Computed values

Within PW6B95-D3(BJ)//ωB97X-D3(BJ), the pre-reaction complex of the gas-phase reaction Si(CH3)3(OCH3) + SiCl(OSiH3)3 → SiCl(CH3)3 + Si(OCH3)(OSiH3)3 (singlet; second reactant: a molecular model of a chloride; surface modeled: silica) (remark: not checked against measurements) is found to have an enthalpy at 298 K relative to the separated reactants of -37.0 kJ/mol.

Within DD-r2SCAN, zinc substituting for magnesium in rock salt MgO (net spin 1 μB at charge +1 and 0 μB at charge 0) (remark: such values missed their lab check) is found to have a vertical emission energy if radiative (electron capture at charge +1) of 6.79 eV and a vertical photoionization energy (hole release from charge +1) of 1.83 eV.

Within DFT-r2SCAN, an O atom (bonded to 4 In; 2.90 Å from the defect) at two interstitial H from a split H2 (charge 0; as one H on metal and a hydroxyl; the metals nearest to either H are In at 1.9 Å, In at 2.0 Å, In at 2.5 Å, In at 2.6 Å and In at 2.7 Å) in amorphous mixed oxide of indium, gallium and zinc in the atomic proportions 10:1:1 (remark: not checked against measurements; a learned potential made the glass; with the core hole its sign may differ) is found to have an initial-state O 1s binding-energy shift (relative to its element's mean in the defect-free film) of 0.40 eV and an initial-state O 1s binding-energy shift (relative to the same atom without the defect) of 0.08 eV.

Within optB88-vdW//rev-vdW-DF2, H2(ad) → 2 H(ad) on the Me-amd-precovered Rh(111) surface, 2.5 Me-amd per nm² (1.57 nm² cell, Me-amd: N,N'-dimethylacetamidinate) (remark: the same calculation in rev-vdW-DF2 missed its lab check on clean surfaces' barriers) is found to have a reverse activation barrier from the separately adsorbed products of 0.63 eV and an energy of the transition state relative to the gas-phase reactant of -0.26 eV.

the reaction Hf(N(CH3)2)2(NH2)(Cp)* + H* → Hf(N(CH3)2)(NH2)(Cp)* + HN(CH3)2* on Hf/N-terminated HfN(100) was studied in rev-vdW-DF2 (remark: this method puts whole depositions too far uphill), where its reaction energy (each species adsorbed separately) equals 0.24 eV.

Within DFT-HSE06, silicon substituting for aluminum paired with germanium substituting for aluminum in sapphire (Al2O3) (charge -1, spin 1/2, about C3 symmetry, nucleus: Al with 6 O at 1.87 to 2.07 Å, 2.87 Å from the atom with the most spin) (remark: this charge is never the stable one; the isotropic part lacks core polarization) is found to have a principal ²⁷Al hyperfine value (smallest in size) of 34.4 MHz, a principal ²⁷Al hyperfine value (middle in size) of 34.4 MHz and a principal ²⁷Al hyperfine value (largest in size) of 51.2 MHz.

Within PBE0-D3(BJ)/SMD//B3LYP-D4, the aqueous cleavage of the Si-O bond of Si(OSiH3)(OH)2-OSiH3 (a cluster model of SiO2) by H3PO4 (1 further explicit water, etchant at 1 mol/L, associative path) (remark: this method missed its lab check) is found to have a Gibbs energy of the product complex relative to the separated reactants (25 °C) of 21.5 kJ/mol.

Within HSE06 on r2SCAN geometries, an In atom (bonded to 4 O; to 5 O without the defect; 2.37 Å from the defect) at an O vacancy holding one H (charge +1; as H on metal; the missing O was bonded to 2 In and 2 Ga; nearest metals Ga at 1.9 Å, Ga at 2.2 Å, In at 2.4 Å, In at 2.4 Å and Zn at 3.5 Å) in amorphous mixed oxide of indium, gallium and zinc in the atomic proportions 2:3:1 (remark: such values missed their lab check, which had only other elements; a learned potential made the glass) is found to have a quadrupole coupling C_Q of ¹¹⁵In of 440 MHz.